With r2SCAN-D4//ωB97X-D3(BJ), we obtain for the gas-phase reaction of RhH(CO)3 with HBr giving the oxidative-addition product RhH2Br(CO)3 (remark: the same calculation in ωB97M-V missed its lab check on transition metals' reaction enthalpies) a reaction enthalpy at 298 K of -64.6 kJ/mol.
Calculations on HCO adsorbed on the Rh(111) surface with 1.3 preadsorbed acetylacetonate ligands per nm² (1.57 nm² cell, acac: acetylacetonate) with RPBE//rev-vdW-DF2 (remark: the same calculation in rev-vdW-DF2 missed its lab check on clean surfaces; an adsorbed state may be short-lived; the clean surface's cell may differ in width) yield a change in adsorption energy from the clean surface (positive if weaker) of 0.01 eV.
Calculations on an O atom (bonded to 2 Ga and 2 Zn; 2.59 Å from the defect) at interstitial H (charge +1; as a hydroxyl; nearest metals Ga at 2.3 Å, Zn at 2.4 Å, Zn at 2.5 Å, Zn at 2.7 Å and Ga at 2.9 Å) in amorphous 1:3:2 indium-gallium-zinc oxide with r2SCAN (remark: such values missed their lab check; a learned potential made the glass; includes a lasting rearrangement of the glass) yield a quadrupole coupling C_Q of ¹⁷O of 1.73 MHz and a field-gradient asymmetry η of 0.84.
Calculations on the reaction Si-N + HCl → Si-Cl + H-N of one molecule with one Si-N bond in amorphous silicon nitride with excess silicon and 13 at.% incorporated H (SiN:H, simulated as Si52N56H16) (at one 1.76 Å bond picked for a low product, with the attacked Si bonded to 1 H, 2 N and 1 Si, and the leaving N to 3 Si at angles of 119° and 125° to the bond) with rev-vdW-DF2 on r2SCAN+rVV10 geometries (remark: not checked against measurements; the glass is a bond-switching model) yield an energy of the molecule beside the bond before it reacts (relative to the free gas and the empty glass) of -0.37 eV.
With PBEsol ΔSCF on HSE06 geometries, we obtain for an added Y atom (bonded to 6 O at 2.06 to 2.87 Å; 0.9 Å into the monoclinic HfO2 from the interface) at Y on Hf's site (charge -1; 0.9 Å into the monoclinic HfO2 from the interface) in a stack of HfO2 (monoclinic, (001) orientation) on SiO2 (amorphous) (remark: atoms' shifts narrowly missed their lab check; one small model of the interface) a difference of the Y 3d binding energy from that of gaseous YF3 (the solid's counted from the valence band maximum of monoclinic HfO2, and the gas's from the vacuum level) of -10.82 eV.
With HSE06, we obtain for a nearest-neighbor Fe_Ga–Li_Ga pair in beta-gallium oxide in #12 (charge -1, spin 2, on the Ga site with 4 O at a mean 1.84 Å and the Ga site with 6 O at a mean 2.00 Å, about C1 symmetry, nucleus: Ga with 6 O at 1.93 to 2.07 Å, 3.03 Å from the atom with the most spin) (remark: the isotropic part lacks core polarization) a principal ⁶⁹Ga hyperfine value (smallest in size) of 12.8 MHz, a principal ⁶⁹Ga hyperfine value (middle in size) of 12.9 MHz and a principal ⁶⁹Ga hyperfine value (largest in size) of 17.0 MHz.
With HSE06, we obtain for a nearest-neighbor N_P–H_i pair in cubic indium phosphide in #216 (q = 0, S = 1/2, approximately C_3v symmetry) a net spin on all the H atoms of 0.21 electrons, a net spin on all the In atoms of 0.41 electrons, a net spin on all the N atoms of 0.06 electrons and a net spin on all the P atoms of 0.32 electrons.
With RPBE//rev-vdW-DF2, we obtain for the reaction Al(C2H5)I2* → Al(C2H5)I* + I* on Al/Cu-terminated η2-CuAl(001) (axes b < c < a) an activation barrier from the adsorbed reactant of 0.35 eV and an energy of the transition state relative to the gas-phase reactant of -0.94 eV.
Calculations on the reaction AlCl* + H* → Al* + HCl* on Al/Ru-terminated RuAl(110) with RPBE//rev-vdW-DF2 (remark: the path's real top is probably higher; only an estimate, as no saddle converged; the top lies below the separated reactants or products) yield an activation barrier from the separately adsorbed reactants of 2.18 eV.
With transition-state theory with Eckart tunneling on ωB97M-V//ωB97X-D3(BJ), we obtain for the gas-phase protolysis MnCp2 + CH3SH → Mn(CH3S)Cp + CpH (remark: this method missed its lab check on rates; a ground state's spin is unsure) a log10 of the reaction probability per collision (100 °C, high-pressure limit) of -9.2, a log10 of the reaction probability per collision (200 °C, high-pressure limit) of -8.3, a log10 of the reaction probability per collision (300 °C, high-pressure limit) of -7.7 and a log10 of the reaction probability per collision (400 °C, high-pressure limit) of -7.3.
With r2SCAN, we obtain for an O atom (bonded to 2 Ga and 1 Zn; 2.94 Å from the defect) at interstitial H (charge +1; as a hydroxyl; nearest metals Ga at 2.4 Å, Ga at 2.6 Å, Ga at 2.8 Å, In at 3.1 Å and Zn at 3.1 Å) in amorphous 2:1:1 indium-gallium-zinc oxide (remark: such values missed their lab check; a learned potential made the glass; the sign means little, as η is near 1) a quadrupole coupling C_Q of ¹⁷O of 4.53 MHz and a field-gradient asymmetry η of 0.97.
Calculations on a C atom (in C8H20HfN2; bonded to 2 H, N and C; one of 4 alike) of the adsorbed product of the step O-H* + O-Hf(NEt2)3* → (O)2Hf(NEt2)2* + HNEt2 (earlier: Hf(NEt2)4 binds at O-H and loses NEt2 as HNEt2) on a-SiO2 with OH coverage of 4.1 nm⁻² (surface coverage 0.69 nm⁻²) with r2SCAN ΔSCF on r2SCAN+rVV10 geometries (remark: not checked against measurements; one small patch, and a learned potential made the glass; the surface is metastable, as it has a lower form; the product may have lower forms) yield a core-level C 1s binding-energy shift (relative to C bonded to 2 H, N and C in gaseous Hf(NEt2)4, a mean over 8 such atoms) of -0.09 eV, an initial-state part of the C 1s shift (relative to C bonded to 2 H, N and C in gaseous Hf(NEt2)4, a mean over 8 such atoms) of 0.46 eV and a final-state (screening) part of the C 1s shift (relative to C bonded to 2 H, N and C in gaseous Hf(NEt2)4, a mean over 8 such atoms) of -0.55 eV.
With r2SCAN, we obtain for a nearest-neighbor Al_Hf–La_Zr pair in HZO in #7 (polar orthorhombic, layer-by-layer Hf/Zr ordering on (001), defect charge -2) (remark: such values missed their lab check) an initial-state O 1s binding-energy shift from the perfect crystal (one atom 1.1 Å from the defect's centre) of -0.80 eV, an initial-state O 1s binding-energy shift from the perfect crystal (one atom 1.7 Å from the defect's centre) of -0.23 eV, an initial-state O 1s binding-energy shift from the perfect crystal (one atom 2.6 Å from the defect's centre) of -0.63 eV, an initial-state O 1s binding-energy shift from the perfect crystal (one atom 2.8 Å from the defect's centre) of -0.46 eV, an initial-state O 1s binding-energy shift from the perfect crystal (one atom 3.0 Å from the defect's centre) of -0.67 eV and an initial-state O 1s binding-energy shift from the perfect crystal (one atom 3.1 Å from the defect's centre, the lower in value of 2 sorts there) of -0.74 eV.
With r2SCAN+rVV10, we obtain for GaAs (110) surface, bare before adsorption, with 1.5 × 10¹⁴ H atoms/cm² adsorbed (1.35 nm^2 surface supercell) (remark: from a provisional projection) a mean ICOHP of the intact back bonds to As before the modification (surface Ga bonded to 1 H of the added atoms) of -5.45 eV and a mean ICOHP of the intact back bonds to As after the modification (surface Ga bonded to 1 H of the added atoms) of -4.67 eV.
Calculations on a nearest-neighbor B_Si–Sb_Si pair in zinc blende SiGe (an ordered alloy, charge 0, atom: Ge with 1 B at 2.12 Å, 2 Si at 2.42 Å and 1 Sb at 2.64 Å, 2.1 Å from the defect) with HSE06 ΔSCF on r2SCAN geometries (remark: such values missed their lab check; one k-point can split like atoms by about 0.3 eV) yield a core-level Ge 2p binding-energy shift (relative to the perfect crystal) of 0.18 eV.
With PBEsol, we obtain for an isolated Co adatom on Ir(110) an energy change on exchange with a surface atom of 0.391 eV.
Calculations on adsorbed atomic O on clean In0.5Ga0.5As(110) surface (surface coverage 0.69 nm⁻²) with r2SCAN on r2SCAN+rVV10 geometries (remark: the alloy is an ordered stand-in; a bond of the surface opens) yield a shift of the vacuum level by the adsorbate (relative to the adsorbate-free surface) of 0.02 eV.
Calculations on SiH3(NMe2) adsorbed on fluorinated rutile SnO2(110), with 4.7 terminal F and 4.7 bridging F per nm² (adsorbed without dissociation, 0.78/nm²) with r2SCAN+rVV10 (remark: the gap nearly closes, so it's sensitive to the cell and method; at best metastable, as a reacted form is lower in r2SCAN+rVV10) yield a nonlocal dispersion term of the adsorption energy of -0.33 eV.
With HISS, we obtain for oxygen vacancy with incorporated hydrogen near the interface between amorphous HfO2 and the amorphous Al2O3 beneath it (a-HfO2 side of interface 1, d = 0.9 Å) (remark: one site in one model; a metastable level in HSE06; the glass itself may hold the carrier; the passivant doesn't stay bonded at the defect; includes a wider rearrangement of the stack; the same calculation in HSE06 missed its lab check) a transition level above valence band of amorphous HfO2 (+3/+2) of 5.60 eV.
With r2SCAN+rVV10, we obtain for the band of the antisymmetric deformation of GeH3 bonded to Si (4 modes per cell) at the reacting site after the step Ge2H6(g) → GeH3* + GeH3* (at the two atoms of one dimer (bare Si and bare Si)) on (001)-oriented Si0.25Ge0.75 (2×1 surface, H-capped apart from the active site) (supercell cross-section 2.5 nm²) (remark: not checked against measurements; the product may have lower forms) an infrared intensity (per cell, field normal to the surface) of 2.8 km/mol.
Calculations on the vapor-phase conversion of HfCl4 to Hf(CH3C(O)O)Cl3 by protonolysis with CH3C(O)OH (byproduct HCl) with PBE0-D3(BJ)//ωB97X-D3(BJ) (remark: the same calculation in ωB97M-V missed its lab check on activation energies) yield an activation enthalpy at 298 K (from separated reactants, singlet path) of -10.1 kJ/mol.
With LDA, we obtain for tetragonal (P42/nmc) Hf0.5Zr0.5O2 with Al on 6.25% of the cation sites and P on 6.25% of the cation sites (stress-free, one quasi-random Hf14Zr14Al2P2O64 cell) (remark: not checked against measurements; the tetragonal cell is distorted, and is tetragonal only on average) a mean optical permittivity of 5.08.
With DD-RSH-CAM, we obtain for Nb_Pb in PZT 50/50 in #160 (at the 3a Wyckoff position with 9 O nearest neighbours, average distance 2.77 Å) (remark: a lower state may be missing; less sure for a partly filled d or f shell; a charge may not be stable) a transition level above valence band (+2/+1) of 3.26 eV, a transition level below conduction band (+2/+1) of 1.16 eV, a transition level above valence band (+1/0) of 3.29 eV and a transition level below conduction band (+1/0) of 1.12 eV.
Calculations on a wurtzite-phase AlN (0001) layer between two grounded O-terminated IrO2 (101) contacts (8 cation planes thick, rutile IrO2 strained to fit the film, single domain, polarized from bottom to top, with one N vacancy in the outermost layer at the bottom interface, one per 50 Å², neutral cell, planes counted from the interface that the polarization points away from) with r2SCAN+rVV10 (remark: not checked against measurements; an electrode reconstructed) yield a defect-induced band shift relative to the Fermi level in cation plane 7 of -0.08 eV and a defect-induced band shift relative to the Fermi level in cation plane 8 of -0.04 eV.